First-principles data

We ran r2SCAN+rVV10 with independent particles and r2SCAN+rVV10's gap, where absorption reaches 1 per μm on KTlTe3 (Imm2) (gap: own, wavelength: 2000, thickness: 500) (remark: by direct transitions alone, 0.31 eV above the indirect gap) and found that its E(α = 1 μm⁻¹) is 1.12 eV.
When SrBe₂As₂ (P3̄m1) is calculated with a calculation of masses (PBEsol's bands fitted to HSE06's, without spin-orbit coupling), the electron complexity factor (HSE06) is 12.4, the conduction-band DOS effective mass from HSE06 is 2.25 m_0, the HSE06 electron effective mass along the lightest direction is 0.29 m_0, the effective mass m* of electrons along the axis of largest mass from the HSE06 hybrid functional is 6.46 m_0, the minimum same-k energy spacing from the lowest conduction band to the next near the conduction band minimum in HSE06 is 0.97 eV and the assured HSE06 conduction-band complexity factor is 10.8.
When PaO₂Br (Cmcm) is calculated with HSE, the calculated Eg is 3.83 eV.
We ran r2SCAN+rVV10 on Y₂Tl₂N (P3̄m1) and found that its average volume per atom is 21.7 A^3/atom.
We ran r2SCAN, intrinsic part, bands filled at 300 K on TlBiSb (P6₃/mmc) and found that its spin Hall conductivity (r2SCAN) is 451 ħ/e S/cm and its SHC for spin along the spin-current direction (r2SCAN) is 1 ħ/e S/cm.
When zirconium monobromide (R3̄m) is calculated with vdW-DF3-opt2, the D_calc is 5.74 g cm⁻³, the energy relative to the most stable decomposition products is -19 meV/atom and the electronic DOS g(EF) is 0.19 per eV per atom.
When Cs₄Na₃Ac₇O₁₄ (R3̄m) is calculated with r2SCAN, of the electrons alone, at long wavelengths, the refr. index is 1.907 and the birefringence Δn is 0.116.
When Mg2Ni2Ga3Al (Cm) is calculated with r²SCAN, the intrinsic resistivity at 300 K is 10.8 micro-ohm cm.
When praseodymium bromide (P6₃/m) is calculated with PBEsol, Reuss's bound at 300 K, the Reuss lower bound on the bulk modulus at T = 300 K from GGA-PBEsol is 28 GPa.
When ZrTaRu₂ (Fm3̄m) is calculated with r²SCAN (remark: the magnetic order is undecided), the largest atomic magnetic moment is 0.22 μB, the volume magnetization μ0M is 0.06 T, the magnitude of the spin polarisation of the Fermi-level density of states is 46 % and the E(lowest non-FM order) − E(FM) is 1 meV per magnetic atom.
We ran r2SCAN+rVV10 on NaAgTe (P6₃mc) and found that its magnetic moment per atom is 0.00 Bohr magnetons per atom.
When SiCH₂Cl₂ (Cc) is calculated with r2SCAN+rVV10, the magnetic moment per atom is 0.00 Bohr magnetons per atom.